According to DFT-LDA, V₃Co₇ (100) (C2/m) (slab thickness = 18.6 Å) (remark: doubtful: the cells may be in different spin or electronic states, so their differences needn't come from the stated change) has an E_vac − E_F of 4.36 eV.
According to HSE, tetragonal perovskite SrHfO₃ has a calculated maximum gap around the Fermi energy of 5.705 eV and a calculated occupied-unoccupied gap of 5.705 eV. In the lab, SrHfO3 (cubic perovskite, Pm-3m) shows a band gap of 6.1 eV.